With DFT (r2SCAN), we obtain for Hf$_3$NbTa$_4$Ge$_4$ (Amm2) (remark: doubtful: the cell and its end members may not have kept one structure) a mixing energy relative to HfTaGe and NbTaGe in the I4/mmm structure of -11.93 meV/atom.